Computed values

Compound, Space group, System, Theory, Length of the most stretched Zr–O bond at 10% tensile strain [Å], Length of the most stretched Zr–O bond at 11.2% tensile strain [Å], Length of the most stretched Zr–O bond at 11.6% tensile strain [Å], Length of the most stretched Zr–O bond at 11.9% tensile strain [Å]
ZrO2, P21/c, "baddeleyite structure, axes a < b < c, β = 99°, in tension along [010], other stresses relaxed", r2SCAN meta-GGA, 2.449, 2.537, 2.569, 2.637